Calculated properties

Zn diffusion along the Σ3 (112)[1-10] symmetric tilt grain boundary in bcc Mo was studied in RPBE (remark: the same calculation in r2SCAN missed its lab check), where its Em(Zn_Mo–V_Mo) along [1-10] equals 1.41 eV and its Em(Zn_Mo–V_Mo) along [11-1] equals 1.19 eV.